1. CaPtPb$_2$O$_6$ (Cmmm, #65), at 2.5 GPa: PET-OMat-S (machine-learned potential) (remark: without LO-TO splitting) highest Γ-point phonon frequency 594 1/cm
2. VPbO$_2$ (R$\bar{3}$m, #166), -1% uniaxial strain along [11-20]: r2SCAN (remark: doubtful: the cells may be in different spin or electronic states, so their differences needn't come from the stated change; without LO-TO splitting) highest Γ-point phonon frequency 522 1/cm
3. K$_2$ScCl$_5$ (P4/mmm, #123): r2SCAN (remark: without LO-TO splitting) highest Γ-point phonon frequency 344 1/cm
4. Ag$_5$Cu$_3$ (P4/mmm, #123), +0.75% uniaxial strain along [110]: EAM (force field) (remark: without LO-TO splitting) highest Γ-point phonon frequency 232 1/cm
5. Rb2PdOSe (Imm2), +1.8% shear strain between [010] and [001]: HSE06 (remark: without LO-TO splitting) highest Γ-point phonon frequency 423 1/cm
6. ordered Mg$_{0.5}$Zn$_{0.5}$SnAs$_2$ (I$\bar{4}$, #82): PET-OMat-S (machine-learned potential) (remark: without LO-TO splitting) highest Γ-point phonon frequency 287 1/cm
7. Ti$_2$N (P$\bar{3}$m1, #164), +1.2% shear strain between [11-20] and [1-100]: r2SCAN (remark: without LO-TO splitting) highest Γ-point phonon frequency 582 1/cm
8. PF$_3$ (Ama2, #40): rVV10 (remark: without LO-TO splitting) highest Γ-point phonon frequency 775 1/cm
9. MgGeN$_2$ (I$\bar{4}$2d, #122), at 9 GPa: PET-OMat-S (machine-learned potential) (remark: without LO-TO splitting) highest Γ-point phonon frequency 759 1/cm
10. Ba$_3$Bi$_2$O$_8$ (R$\bar{3}$m, #166): r2SCAN (remark: without LO-TO splitting) highest Γ-point phonon frequency 685 1/cm
11. KAgMgS$_2$ (P2/c, #13): SevenNet-l3i5 (machine-learned potential) (remark: without LO-TO splitting) highest Γ-point phonon frequency 342 1/cm
12. Sn2Ge3SeTe4 (R3m): r2SCAN+rVV10 (remark: without LO-TO splitting) highest Γ-point phonon frequency 176 1/cm